Al3GaN4 in P-43m
functional: PBEsol
max. Γ phonon freq. (computed cell): 702.6 1/cm
enthalpy of mixing ΔH_mix from the F-43m end members AlN and GaN: 0.700 meV per atom

cubic cobalt digermanide (CoGe2) in Fm-3m
functional: r2SCAN
max. Γ phonon freq. (computed cell): 245.3 1/cm

tetragonal Si3GeO8 in P-4
functional: PBEsol
max. Γ phonon freq. (computed cell): 1125 1/cm
enthalpy of mixing ΔH_mix from the I-42d end members SiO2 and GeO2: 10.39 meV per atom

monoclinic Hg2Te2Se3S in Cm
functional: rVV10
max. Γ phonon freq. (computed cell): 269.7 1/cm

monoclinic Zr2N2O in C2/m
functional: MACE-MPA-0 (machine-learned potential)
max. Γ phonon freq. (computed cell): 593.5 1/cm

In4BAsP2Sb2 in Cm
functional: r2SCAN
max. Γ phonon freq. (computed cell): 645.9 1/cm
enthalpy of mixing ΔH_mix from the Cm end members In4BAs3Sb2 and In4BP3Sb2: -2.560 meV per atom

monoclinic SnSi3CGe3 in Pm
functional: GFN1-xTB (tight binding)
max. Γ phonon freq. (computed cell): 609.9 1/cm

BaSr2Cu6Al3 in C2/m
functional: PBEsol
max. Γ phonon freq. (computed cell): 326.5 1/cm
enthalpy of mixing ΔH_mix from the R-3m end members BaCu2Al and SrCu2Al: 2.296 meV per atom

Y2CSe in R-3m
functional: SevenNet-l3i5 (machine-learned potential)
max. Γ phonon freq. (computed cell): 400.0 1/cm

monoclinic Ni5Ge (nickel germanide) in P2/m
functional: SevenNet-0 (machine-learned potential)
max. Γ phonon freq. (computed cell): 251.1 1/cm

tetragonal barium dioxide in I4/mmm
functional: PBEsol
max. Γ phonon freq. (computed cell): 921.8 1/cm

Ca3CdF8 in Pm-3m
functional: PBEsol
max. Γ phonon freq. (computed cell): 394.1 1/cm
enthalpy of mixing ΔH_mix from the Fm-3m end members CaF2 and CdF2: 1.918 meV per atom

tetragonal AgHg2InSe4 (silver mercury indium selenide) in I-42m
functional: r2SCAN
max. Γ phonon freq. (computed cell): 199.7 1/cm

MgFe2O3 in C2/m, at 3 GPa
functional: r2SCAN
remark: not the ground state
max. Γ phonon freq. (computed cell): 546.1 1/cm
highest spin magnetic moment among all atomic sites: 3.485 μB

orthorhombic SrPtSi3 (strontium platinum silicide) in Fmm2
functional: SevenNet-l3i5 (machine-learned potential)
max. Γ phonon freq. (computed cell): 383.3 1/cm

trigonal Si5Ge in P3m1
functional: r2SCAN
max. Γ phonon freq. (computed cell): 506.6 1/cm

monoclinic ZrBa2Li2SeS4 in C2/m
functional: r2SCAN
max. Γ phonon freq. (computed cell): 415.0 1/cm
enthalpy of mixing ΔH_mix from the C2/m end members Li2Ba2ZrS5 and Li2Ba2ZrSe5: 5.456 meV per atom

BeZnSe2 in P-4m2
functional: PBEsol
max. Γ phonon freq. (computed cell): 518.9 1/cm
enthalpy of mixing ΔH_mix from the F-43m end members ZnSe and BeSe: 23.88 meV per atom

orthorhombic NaKRbFrOBr2 in Imm2
functional: LDA
max. Γ phonon freq. (computed cell): 347.7 1/cm
enthalpy of mixing ΔH_mix from the I4mm end members FrRbK2OBr2 and FrRbNa2OBr2: -4.262 meV per atom

orthorhombic In3AlAs4 (indium aluminum arsenide) in Pmm2
functional: PBEsol
max. Γ phonon freq. (computed cell): 339.2 1/cm

tetragonal beryllium difluoride (BeF2) in I-42d
functional: optPBE-vdW
max. Γ phonon freq. (computed cell): 778.9 1/cm

monoclinic Sr2WO5 (strontium tungsten oxide) in C2/c, (001) in-plane biaxial strain of -2.4%
functional: PBEsol
max. Γ phonon freq. (computed cell): 861.6 1/cm
energy difference ΔE with respect to the unstrained lattice: 8.668 meV per atom
direction-averaged in-plane stress σip (positive for tension): -4.242 GPa

cubic Sn3GeTe4 in Pm-3m
functional: MACE-MPA-0 (machine-learned potential)
max. Γ phonon freq. (computed cell): 84.26 1/cm

monoclinic Ba4PIBr4 in Cm
functional: r2SCAN
max. Γ phonon freq. (computed cell): 201.4 1/cm

tetragonal MnMg3Se4 (manganese magnesium selenide) in P-42m
functional: r2SCAN
max. Γ phonon freq. (computed cell): 331.4 1/cm
highest spin magnetic moment among all atomic sites: 4.462 μB

NaCl-type barium monoselenide
functional: GAM
max. Γ phonon freq. (computed cell): 92.49 1/cm

TiRh2Ge2 in Fmmm
functional: PET-OMAD-S (machine-learned potential)
max. Γ phonon freq. (computed cell): 347.8 1/cm

triclinic Ga2MnSO3 in P1
functional: HSE06
remark: not the ground state
max. Γ phonon freq. (computed cell): 698.9 1/cm
enthalpy of mixing ΔH_mix from the I-4 end members MnGa2S4 and MnGa2O4: 10.71 meV per atom

tetragonal GaHgZnKSe4 in I-4
functional: PBEsol
max. Γ phonon freq. (computed cell): 227.9 1/cm

tetragonal SrPbO2 (strontium lead oxide) in P4mm
functional: LDA
max. Γ phonon freq. (computed cell): 445.3 1/cm

tetragonal CaHgF4 (calcium mercury fluoride) in P4/mmm
functional: r2SCAN
max. Γ phonon freq. (computed cell): 390.5 1/cm
enthalpy of mixing ΔH_mix from the Fm-3m end members CaF2 and HgF2: 1.341 meV per atom

monoclinic Sn2SO2 in Cm
functional: r2SCAN+rVV10
max. Γ phonon freq. (computed cell): 631.0 1/cm